Simulation summary

1. K3S2O (space group P3): SevenNet-l3i5 (machine-learned potential) G$_{VRH}$ 6.98 GPa, isotropic Young's modulus in the Voigt–Reuss–Hill (VRH) scheme 19.23 GPa, largest normal-mode wavenumber at the simulation cell's Brillouin-zone center 771.0 cm^-1, Poisson's ratio (Voigt–Reuss–Hill average) 0.378, isotropic aggregate V$_P$ 4.199 km s⁻¹, transverse sound velocity v$_t$ of the polycrystalline aggregate 1.858 km s⁻¹
2. InGa3S4 (space group P3m1), I substituting for S (site 3 of 4), 1 in 16: SevenNet-l3i5+D3(BJ) (machine-learned potential) substitution energy E$_{sub}$ 0.27 eV
3. Ga$_5$N$_2$As$_3$ (space group Cm, No. 8), neutral helium at an interstitial site ($\mathrm{He_{i}}$), pure-element reservoirs, 30-atom supercell: r²SCAN energy of formation 1.16 eV
4. Ga8TeSSe6 (space group Cm): r²SCAN+D3(BJ) volume per atom 24.8 Å3/atom
5. chalcopyrite magnesium silicon phosphide (space group I$\bar{4}$2d, No. 122), (110) face, 4.1 Å thin film: LDA computed E$_{gap}$ 1.17 eV; vs experiment: bulk MgSiP2 (chalcopyrite, I-42d): band gap = 2.03 eV (298 K, pseudodirect, E perpendicular to c, photoconductivity)
6. GaIn$_2$P$_3$ (space group P3m1, No. 156), silicon on the phosphorus site (SiP) (site 5 of 6), 4.17% Si doping: HSE06 (remark: doubtful) total spin magnetic moment of the cell 0.000 Bohr magnetons, largest local spin magnetic moment μ$_{spin}$ 0.000 Bohr magnetons
7. sphalerite-type cadmium selenide, (110) face, 6.5 Å thin film: PBE+D4 IP 5.60 eV; vs experiment: CdSe (phase not stated): ionisation energy = 6.62 eV (single crystal, (110) face, 1x1 surface)
8. CsCl-type ruthenium monosilicide (space group Pm$\bar{3}$m, No. 221), (110) face, 4.2 Å thin film: PBE DOS within ~0.2 eV of E$_F$ 0.784 states/eV per atom
9. antimony selenide (space group Pnma, No. 62): PBE+D3(BJ) computed E$_{gap}$ 0.78 eV; vs experiment: band gap = 1.2 eV (300 K)
10. Sn3Si (space group I-42d), (110) surface, 11.2 Å film: rev-vdW-DF2 WF 4.37 eV
11. ScGe$_2$SbTe$_5$ (space group P3m1, No. 156): r²SCAN (remark: doubtful: it includes the strain energy of another functional's geometry) formation energy from the elements -0.43 eV atom⁻¹
12. SnCuF$_6$ (space group P$\bar{1}$, No. 2), neutral copper-site vacancy (VCu), supercell of 32 atoms: PBEsol total spin magnetic moment of the cell 5 Bohr magnetons, largest local spin magnetic moment μ$_{spin}$ 1.042 Bohr magnetons
13. GeBi$_2$Te$_4$ (space group R$\bar{3}$m, No. 166), atomically thin sheet, layer count 1: LDA IP 5.32 eV
14. CeAsS (space group P4/nmm), (100) surface, 3.9 Å film: PBE WF 4.24 eV
15. NaCrSe2 (space group R-3m): PBEsol length of lattice vector a 3.717 Å, c 20.21 Å; vs experiment: a = 3.708, c = 20.29 Å (CsCl2I type)
16. Hf2TiCN2 (space group Imm2): PBE computed E$_{gap}$ 0.00 eV